| Crystal | Symmetry | Functional | First-neighbor distance r(Al–Te) [angstrom] | First-neighbor distance r(Ag–Te) [angstrom] |
|---|---|---|---|---|
| AgAlTe2 | I-42d | r2SCAN+rVV10 | 2.62 | 2.78 |